{"formula": "Ni₃Pt", "sg": "Pm-3m, #221", "case": "same cell size and shape as Ni₃Fe", "xc": "r2SCAN", "density of states N(E) averaged over approximately E_F ± 0.2 eV [states/eV per atom]": 1.185, "spin polarization ratio near the Fermi energy [%]": -73.71, "maximum site-projected spin moment [μ_B]": 0.765}
{"formula": "TiPtSi₂", "sg": "Pmn2₁, #31", "case": "+1.5% biaxial (001) strain at constant perpendicular cell length", "xc": "PBEsol", "density of states N(E) averaged over approximately E_F ± 0.2 eV [states/eV per atom]": 0.451}
{"formula": "MnVP₂", "sg": "P-3m1, #164", "xc": "LDA", "density of states N(E) averaged over approximately E_F ± 0.2 eV [states/eV per atom]": 0.826, "mean carrier speed at the Fermi energy [10⁵ m/s]": 2.336, "spin polarization ratio near the Fermi energy [%]": 6.05, "maximum site-projected spin moment [μ_B]": 1.472}
{"formula": "InGaSbAs", "sg": "R3m", "xc": "SCAN", "density of states N(E) averaged over approximately E_F ± 0.2 eV [states/eV per atom]": 0.088}
{"formula": "Ta₃NbGe₄", "sg": "Pmmm, #47", "xc": "LDA", "density of states N(E) averaged over approximately E_F ± 0.2 eV [states/eV per atom]": 0.673}
{"formula": "PtPdGeSi", "sg": "Pmc21", "case": "-0.8% uniaxial strain along [001]", "xc": "revPBE", "density of states N(E) averaged over approximately E_F ± 0.2 eV [states/eV per atom]": 0.251}
{"formula": "Fe₂PtNi", "sg": "Pmmm, #47", "case": "under biaxial strain of +1.5% in the (010) plane", "xc": "PBEsol", "density of states N(E) averaged over approximately E_F ± 0.2 eV [states/eV per atom]": 0.658, "mean carrier speed at the Fermi energy [10⁵ m/s]": 3.907, "spin polarization ratio near the Fermi energy [%]": -47.45, "maximum site-projected spin moment [μ_B]": 2.701, "E_strain [meV per atom]": 5.332, "average in-plane normal stress (+ tensile, − compressive) [GPa]": 4.340}
{"formula": "InGa₂Sb₂Bi", "sg": "P3m1, #156", "xc": "LAK", "remark": "doubtful", "density of states N(E) averaged over approximately E_F ± 0.2 eV [states/eV per atom]": 0.013}
{"formula": "TaCu", "sg": "R-3m, #166", "xc": "MS2", "density of states N(E) averaged over approximately E_F ± 0.2 eV [states/eV per atom]": 0.750, "mean carrier speed at the Fermi energy [10⁵ m/s]": 5.296}
{"formula": "molybdenum diboride", "sg": "P6₃/mmc, #194", "case": "under biaxial strain of +3% in the (11-20) plane", "xc": "AM05", "density of states N(E) averaged over approximately E_F ± 0.2 eV [states/eV per atom]": 0.217}
{"formula": "δ2-molybdenum mononitride", "case": "+1% biaxial (0001) strain at constant perpendicular cell length", "xc": "r2SCAN", "density of states N(E) averaged over approximately E_F ± 0.2 eV [states/eV per atom]": 0.447, "mean carrier speed at the Fermi energy [10⁵ m/s]": 7.196}
{"formula": "In2NiSn", "sg": "Fm-3m", "xc": "r2SCAN", "density of states N(E) averaged over approximately E_F ± 0.2 eV [states/eV per atom]": 0.486, "mean carrier speed at the Fermi energy [10⁵ m/s]": 5.986}
{"formula": "VPtTe₄", "sg": "P2/m, #10", "xc": "PBE+D3(BJ)", "density of states N(E) averaged over approximately E_F ± 0.2 eV [states/eV per atom]": 0.585, "spin polarization ratio near the Fermi energy [%]": 45.35, "maximum site-projected spin moment [μ_B]": 1.613}
{"formula": "LaScTiBiO6", "sg": "Pm", "case": "at 2 GPa", "xc": "PBEsol", "remark": "doubtful", "density of states N(E) averaged over approximately E_F ± 0.2 eV [states/eV per atom]": 0.042}
{"formula": "Ag3CuCo2Sn2", "sg": "Pm", "case": "on the lattice of Ag3CuPd2Sn2", "xc": "LDA", "density of states N(E) averaged over approximately E_F ± 0.2 eV [states/eV per atom]": 0.786, "spin polarization ratio near the Fermi energy [%]": -29.02, "maximum site-projected spin moment [μ_B]": 0.802}
{"formula": "FeNiB2", "sg": "Amm2", "case": "-2% uniaxial strain along [010]", "xc": "vdW-DF-C09", "density of states N(E) averaged over approximately E_F ± 0.2 eV [states/eV per atom]": 0.462, "mean carrier speed at the Fermi energy [10⁵ m/s]": 2.775, "spin polarization ratio near the Fermi energy [%]": 5.13, "maximum site-projected spin moment [μ_B]": 0.704}
{"formula": "Au2Bi", "sg": "Fd-3m", "xc": "WC", "density of states N(E) averaged over approximately E_F ± 0.2 eV [states/eV per atom]": 0.227}
{"formula": "rutile vanadium dioxide", "xc": "LDA (VWN)", "density of states N(E) averaged over approximately E_F ± 0.2 eV [states/eV per atom]": 0.598, "spin polarization ratio near the Fermi energy [%]": 68.86, "maximum site-projected spin moment [μ_B]": 0.860}
{"formula": "copper(II) sulfide", "sg": "P4₂/mmc, #131", "case": "under biaxial strain of +3% in the (001) plane", "xc": "SCAN", "density of states N(E) averaged over approximately E_F ± 0.2 eV [states/eV per atom]": 0.382, "mean carrier speed at the Fermi energy [10⁵ m/s]": 6.425}
{"formula": "tin ditelluride", "sg": "P-3m1, #164", "xc": "r2SCAN+SOC", "density of states N(E) averaged over approximately E_F ± 0.2 eV [states/eV per atom]": 0.499, "mean carrier speed at the Fermi energy [10⁵ m/s]": 9.007}
{"formula": "TaCoAl", "sg": "Cmmm", "xc": "r2SCAN", "density of states N(E) averaged over approximately E_F ± 0.2 eV [states/eV per atom]": 0.711}
{"formula": "zinc silicon nitride", "sg": "P-6m2, #187", "xc": "PBE+D3(BJ)", "density of states N(E) averaged over approximately E_F ± 0.2 eV [states/eV per atom]": 0.273}
{"formula": "Ga₃N₂As", "sg": "I-4m2, #119", "case": "under biaxial strain of -3% in the (100) plane", "xc": "SCAN", "density of states N(E) averaged over approximately E_F ± 0.2 eV [states/eV per atom]": 0.077}
{"formula": "Ti4WC5", "sg": "R-3m", "case": "+1.6% biaxial strain in the (0001) plane, other dimensions held", "xc": "LAK", "density of states N(E) averaged over approximately E_F ± 0.2 eV [states/eV per atom]": 0.214}